Simulation summary

| Compound | Space group | Case | Functional | Mean distance to the nearest neighbour [Å] | Shortest distance from Sb to its first shell of neighbours [Å] | Longest distance from Sb to its first shell of neighbours [Å] |
|---|---|---|---|---|---|---|
| Al$_{3}$P$_{2}$Sb | I-4m2 | (001)-plane biaxial strain: +2%, cell clamped out of plane | r2SCAN | 2.473 | 2.637 | 2.637 |